| Compound | Space group | Case | Functional | Result |
|---|---|---|---|---|
| ScCuZrSe4 | Imma | Y on the Sc site (YSc), 1 of 4 replaced | HSE06 hybrid DFT | substitution energy E_sub -0.31 eV |
| NbZnGa | P4/nmm | - | r2SCAN+SOC | formation enthalpy -0.26 eV per atom |